compound & system & functional & calculated bandgap [eV] \\
\hline
tetragonal yttrium oxide chloride & (110) biaxial strain, ε = +1.5% & HSE06@PBE & 6.7 \\